formula & space group & case & method & remark & result \\
\hline
CdIn4P4S & R3m & - & DFT-r2SCAN & - & BTE-calculated LTC along the a axis at 300 K using r2SCAN 22.66 W/m-K; lattice thermal conductivity along the b axis at 300 K (BTE, r2SCAN) 22.66 W/m-K; κL,c(300 K) from DFT (r2SCAN) + phonon BTE 17.17 W/m-K; Λ50 at 300 K (phonon BTE, r2SCAN) 194.3 nm; mean κ_lat at 300 K with no phonon–isotope scattering (r2SCAN phonon BTE) 21.30 W/m-K; four-phonon contribution to the total scattering rate of heat-carrying phonons at 300 K (BTE, r2SCAN) 23.1 % \\
Au3GaPd4 & P4/mmm & - & r2SCAN+rVV10, from the Fermi surface & - & direction-averaged plasma frequency 6.10 eV \\
wurtzite MgTe & P63mc & wavelength: 193 & HSE06 with independent particles, at long wavelengths & - & long-wavelength refractive index (HSE06-IPA) 2.24; long-wavelength birefringence in the independent-particle approximation with HSE06 bands 0.018 \\
alpha-O6SrTa2 & - & - & G0W0@r2SCAN (with r2SCAN's spin-orbit coupling added) & - & theoretical minimum direct band gap (G0W0+SOC) 5.25 eV; theoretical G0W0+SOC direct–fundamental gap difference 0.00 eV \\
AlCNSi & P3m1 & - & DFT-r2SCAN & - & formation energy per atom -0.9 eV atom⁻¹ \\
S2Ta3 & I4/mmm & - & the Boltzmann equation for a metal (r2SCAN, scaled by Ziman's formula, with PBEsol's spin-orbit correction) & - & phonon contribution to the resistivity at 77 K from Ziman's formula with the r2SCAN functional and any spin-orbit coupling (SOC) correction 6.16 uOhm cm \\
O4VZr & P2/c & temperature: 300 & Boltzmann equation in the hybrid HSE06 & - & mean frequency-normalised phonon linewidth at 300 K from HSE06 Boltzmann transport 1.90 %; off-diagonal share of the lattice thermal conductivity at 300 K in an HSE06 BTE calculation 6.33 % \\
CoFeMg & Imma & - & Meep, on r2SCAN & - & extinction ratio of the wire-grid polariser at a wavelength of 365 nm 21.8 dB; wire-grid transmission for the passed polarisation at 365 nm 66 % \\
HfNTa2 & I4/mmm & - & DFT-r2SCAN & - & atomic volume 15 A^3/atom \\
AlCa2F7 & Pnma & - & r2SCAN+rVV10 & - & mass per unit volume 3.16 g/cm^3; decomposition energy ΔEd (compound minus competing phases) 5 meV per atom; E_coh 5.57 eV atom⁻¹ \\
AgTi3 & P4/nmm & - & G0W0@r2SCAN & - & excited-electron lifetime at 2 eV from one-shot GW 3.29 fs; inelastic mean free path of electrons at 2 eV from one-shot GW 0.9 nm; inelastic mean free path of electrons at 5 eV from one-shot GW 0.5 nm; G0W0 quasiparticle lifetime of holes 2 eV below the Fermi level 2.3 fs; hole λ_inel (2 eV, G₀W₀) 0.8 nm \\
CuIn2PSe2 & I-4m2 & temperature: 300 & DFT-PBEsol & without scattering by electrons & phonon thermal conductivity κph in the best heat-conducting direction at 300 K (Boltzmann transport, PBEsol functional) 11.54 W/m-K; average lattice thermal conductivity of the isotopically pure crystal at 300 K (BTE, PBEsol) 10.80 W/m-K; a-axis lattice thermal conductivity at 300 K (BTE, PBEsol) 11.54 W/m-K; lattice thermal conductivity along the b axis at 300 K from the Boltzmann transport equation with PBEsol 11.54 W/m-K; c-axis lattice thermal conductivity at 300 K (BTE, PBEsol) 9.10 W/m-K \\
Si4Y2Zr3 & P41212 & (101)-oriented surface & DFT-r2SCAN & - & WF 4.2 eV \\
NdMo6Te8 & R-3 & - & r2SCAN+rVV10 & - & majority-minus-minority spin polarisation of the current 0.00 %; rms Fermi velocity 1.52 10⁵ m/s; ωp,min over all directions 1.16 eV; ρ × λ 51.9 10⁻¹⁶ Ω m²; ρλ along the best axis 38.3 10⁻¹⁶ Ω m²; ρλ along the worst axis 63.1 10⁻¹⁶ Ω m² \\
BiO3Zn & R3 & - & DFT-r2SCAN & - & high-frequency dielectric constant ε∞ (r2SCAN) 6.44 \\
CrO6Pb3 & Cmc21 & - & DFT-HSE06 & - & theoretical band-gap energy 2.4 eV \\
SbTeY2 & P4/mmm & - & Ziman's formula (on r2SCAN's electron-phonon coupling, with PBEsol's spin-orbit correction) & - & relative increase in electron-phonon resistivity with temperature at 300 K in r²SCAN (spin-orbit correction included, if any) 0.350 % per K \\
wurtz-stannite Cu2MgSe4Si & - & - & AMSET without the carriers' screening of phonons (r2SCAN's bands fitted to HSE06's, with spin-orbit coupling) & - & ratio of POP to total scattering rate for electrons in the pristine crystal at T = 600 K 93 %; n-type power factor anisotropy at 600 K (AMSET, best-axis peak over worst-axis value at the same doping) 1.3; peak n-type thermoelectric power factor S²σ at 600 K along the most favorable axis, from AMSET 6.6 μW/(cm K²); electrical conductivity at an electron concentration of 10¹⁹ cm⁻³ and 600 K (AMSET) 175 S/cm; electron drift mobility μ computed using AMSET at a carrier density of 10¹⁹ cm⁻³ and 600 K 109 cm2/V·s \\
Ir2Sc7Te2 & Imm2 & - & DFT-PBEsol & - & formation energy per atom -0.9 eV atom⁻¹ \\
Ba2O8Si3 & P21/c & gap: HSE06, wavelength: 589, thickness: 500 & r2SCAN with independent particles and HSE06's gap & - & variation of the optical absorption onset with polarisation 0.84 eV; linear absorption coefficient at a wavelength of 589 nm 0.00 per μm; theoretical maximum solar cell efficiency for a film 500 nm thick 0.0 %; ion-clamped dielectric constant within the independent-particle approximation (IPA) 2.63; V-number 68.3 \\
BCuSeTe & Cc & - & DFT-r2SCAN & - & compression modulus 85 GPa \\
AsIO5 & Cc & - & DFT-HSE06 & - & net magnetic moment μ 0.0 μ_B/atom \\
Ag3InZn & P-1 & - & DFT-r2SCAN & - & hyperbolic window width ΔE 0.00 eV; chroma C* 1; CIE 1976 lightness (L*) 88; a* (redness/greenness) 1; b* (yellowness/blueness) 0.0; minimum principal-axis plasma energy ħω_p,min 5.75 eV \\
BaO5Y2Zn & I4/mcm & - & DFT-r2SCAN & - & G 75 GPa; Young's modulus of elasticity 192 GPa \\